Simulation summary

## clean (2×2)-reconstructed InP(111)A surface, neutral Ga atom on In's site, 1.80 nm² slab cell
rev-vdW-DF2//r2SCAN+rVV10 results
remark: r2SCAN+rVV10 missed its lab check
energy change on moving the solute from the fifth atomic layer to the top atomic layer (negative if favourable): 0.07 eV
seg. energy (5th → 3rd atomic plane, negative if the 3rd is preferred): -0.02 eV

## clean (2×2)-reconstructed InP(111)A surface, neutral Zn atom on In's site, 1.80 nm² slab cell
rev-vdW-DF2//r2SCAN+rVV10 results
remark: r2SCAN+rVV10 missed its lab check; a carrier lies partly on the slab's underside
energy change on moving the solute from the fifth atomic layer to the top atomic layer (negative if favourable): -0.01 eV
seg. energy (5th → 3rd atomic plane, negative if the 3rd is preferred): -0.02 eV

## clean AlN(11-20), neutral Zn atom on Al's site, 1.07 nm² cell
r2SCAN+rVV10 results
remark: this method missed its lab check
fifth-to-first-layer segregation energy, negative if favourable: -1.05 eV
segregation energy from the fifth atomic layer to the second atomic layer (negative if favourable): -0.18 eV
E<sub>seg</sub>,5→3 (negative if favorable): -0.14 eV
segregation energy from the fifth atomic layer to the fourth atomic layer (negative if favourable): -0.05 eV